Simulation summary

Q: What does a collision-limit estimate on CCSD(T)//PBE0-D3(BJ) give for the gas-phase reaction GaF3(NH2Me) → GaF3 + MeNH2 (remark: not checked against measurements)?
A: The log10 of an upper bound on the high-pressure rate constant in s⁻¹ at 200 °C is -1.3, the log10 of an upper bound on the high-pressure rate constant in s⁻¹ at 300 °C is 2.0 and the log10 of an upper bound on the high-pressure rate constant in s⁻¹ at 400 °C is 4.4.

Task: estimate the DFT (LDA) result for HfO2 with the monoclinic P21/c crystal structure (clamped to the polar phase's (111) plane at -3% biaxial strain, in its own lowest orientation) (remark: not checked against measurements; the monoclinic phase is strongly distorted).
Answer: shortest axis of the pseudocubic unit cell 4.963 Å, intermediate edge length of the pseudocubic cell 5.085 Å and longest pseudocubic lattice constant 5.271 Å

Q: What does transition-state theory on r2SCAN+rVV10 give for the etch step (*Si)2(*SiF)SiF + HF(g) → (*Si)(*SiF)SiF2 + *SiH (HF breaking the Si-Si back bond; biaxially strained by -2%) on (2×1) Si(100) with one fluorine atom chemisorbed on each atom of the surface dimers (1.14 nm² cell) (remark: this method missed its lab check on barriers)?
A: The log10 reaction rate (s⁻¹ per free site, from gas, 1 Torr, 25 °C) is -15.7, the log10 reaction rate (s⁻¹ per free site, from gas, 1 Torr, 250 °C) is -7.7, the log10 reaction rate (s⁻¹ per free site, from gas, 1 Torr, 600 °C) is -3.4, the common logarithm of the rate coefficient in s⁻¹ for crossing the barrier from the adsorbed state at 25 °C is -12.5, the common logarithm of the rate coefficient in s⁻¹ for crossing the barrier from the adsorbed state at 250 °C is -1.9 and the common logarithm of the rate coefficient in s⁻¹ for crossing the barrier from the adsorbed state at 600 °C is 3.8.

Q: What does LAK on r2SCAN geometries give for an In atom (bonded to 7 O; to 6 O without the defect; 3.98 Å from the defect) at an O vacancy (charge 0; the missing O was bonded to 2 In and 1 Ga; nearest metals In at 1.5 Å, In at 1.8 Å, Ga at 1.9 Å, Ga at 3.5 Å and In at 3.6 Å) in amorphous In-Ga oxide (In:Ga = 2:1) (remark: such values missed their lab check, which had only other elements; a learned potential made the glass)?
A: The nuclear quadrupole interaction constant C_Q(¹¹⁵In) is -250 MHz.

Task: estimate the ωB97M-V//ωB97X-D3(BJ) result for the gas-phase dissociative electron attachment e⁻ + MgCp(NHMe) → Mg(NHMe) + Cp⁻ (remark: not checked against measurements).
Answer: thermochemical threshold at 0 K 1.84 eV

Task: estimate the DFT-r2SCAN result for the substitutional-interstitial Mn-H pair (Mn on the Cu site) in copper [Fm-3m] (108-site supercell, 1.80 Å apart, sharing 3 host neighbours, H beside 3 Cu) (remark: not checked against measurements).
Answer: binding energy (positive for attraction) -0.180 eV

Q: What does ωB97M-V/SMD//B3LYP-D4 with 12 explicit outer waters plus a DLPNO-CCSD(T) correction found without them give for Cu(NH2OH)(H2O)3+ = Cu(NH2OH)(OH) + 2 H2O + H+ (aqueous) (ligand, in any protonation state: hydroxylamine) (remark: the same calculation in ωB97M-V/SMD missed its lab check; the method's mean absolute error on like measurements is 1.9 log units)?
A: The pKa (25 °C) is 5.7.

Task: estimate the a collision-limit estimate on PBE0-D3(BJ) with Lindemann falloff result for the gas-phase reaction SiH3OCH3 → SiH3O + CH3 (remark: not checked against measurements).
Answer: log10(k_max / s⁻¹) at 300 °C in 100 Pa N2, with k_max an upper bound on the rate constant -16.3